| compound | case | functional | remark | result |
|---|---|---|---|---|
| H interstitial close to the Si(001)/HfO2 interface | interface 2, a-HfO2 on the lower Si(001) face, 0.6 Å into the HfO2, charge +1: bonded to 1 O, charge -1: bonded to 1 Si | DFT-HSE06 | one site in one model; one charge is only metastable; this method missed its lab check; includes rebonding | ε_vert(0→-1) − EV(Si) 0.37 eV; reorganization energy in the final charge state, q = 0 → -1 0.45 eV; configuration-coordinate difference ΔQ between the 0 and -1 charge states 3.8 amu^½ Å |
| amorphous In-Ga-Zn-O (In:Ga:Zn = 2:3:1) | O atom (bonded to 1 In and 2 Ga; to 1 In, 2 Ga and 1 Zn without the defect; 3.34 Å from the defect) at interstitial H (charge -1; as a hydroxyl; nearest metals In at 2.6 Å, In at 2.7 Å, In at 2.7 Å, In at 2.8 Å and In at 2.9 Å) | DFT-r2SCAN | not checked against measurements; a learned potential made the glass; it may ionize in a larger cell; metals trap two of the electrons, and in HSE06 such forms are almost never as stable as charge +1; includes a lasting rearrangement of the glass; without the cell's charged background, about 0.2 eV higher per unit of positive charge; with the core hole its sign may differ | initial-state ΔBE(O 1s) vs. the O mean in the defect-free film -0.32 eV; initial-state chemical shift of the O 1s XPS binding energy from the same atom's defect-free value -0.63 eV |
| Si2Br6 → SiBr3SiBr2 + Br (gas phase) | parent molecule: hexabromodisilane | CCSD(T)//ωB97X-D3(BJ) | not checked against measurements | 0 K bond dissociation energy 3.77 eV |
| H/In0.5Ga0.5P(001)-2×2 | band of the symmetric C-H stretch of CH3 bonded to Zn (one mode per cell) at the reacting site after the step Zn(CH3)2(g) + H* → ZnCH3* + CH4(g) (at a surface P atom; with one H on each dimer), supercell cross-section 1.3 nm² | DFT-PBEsol | not checked against measurements; the product may have lower forms | IR intensity per cell with the field normal to the surface 5.2 km/mol |
| non-crystalline In-Ga oxide of metal composition In:Ga = 2:1 | O atom (bonded to 3 In and 1 Ga at 1.94 to 2.27 Å), pristine, quenched model 3 | DFT-r2SCAN | such values missed their lab check; a learned potential made the glass; the sign means little, as η is near 1 | NQCC C_Q for ¹⁷O 2.01 MHz; ηQ 0.94 |
| amorphous Ga-Zn oxide (Ga:Zn = 5:1) | O atom (bonded to 3 Ga and 1 Zn; 3.73 Å from the defect) at an O vacancy holding one H (charge +1; as H on metal; the missing O was bonded to 3 Ga; nearest metals Ga at 1.7 Å, Ga at 2.3 Å, Ga at 2.5 Å, Ga at 2.9 Å and Ga at 3.3 Å) | LAK on r²SCAN geometries | such values missed their lab check; a learned potential made the glass | NQCC C_Q for ¹⁷O 3.02 MHz |
| non-crystalline Ga-Zn oxide of metal composition Ga:Zn = 1:5 | O atom (bonded to 1 Ga and 3 Zn; 3.18 Å from the defect) at interstitial H (charge -1; as H on metal; nearest metals Zn at 1.6 Å, Zn at 1.7 Å, Ga at 3.3 Å, Zn at 3.4 Å and Zn at 3.5 Å) | LAK on r²SCAN geometries | such values missed their lab check; a learned potential made the glass; usually not the lowest form at this charge; includes a lasting rearrangement of the glass | NQCC C_Q for ¹⁷O 2.86 MHz |
| non-crystalline In-Ga oxide of metal composition In:Ga = 1:2 | 12 O atoms (those within 4 Å of the defect) at an O vacancy (charge +2; the missing O was bonded to 2 In and 2 Ga; nearest metals In at 2.0 Å, Ga at 2.3 Å, Ga at 2.4 Å, In at 2.5 Å and In at 3.5 Å) | DFT-r2SCAN | not checked against measurements; a learned potential made the glass; without the cell's charged background, about 0.2 eV higher per unit of positive charge | average O 1s XPS binding-energy shift (initial-state approximation, referenced to the same atoms without the defect) 0.15 eV |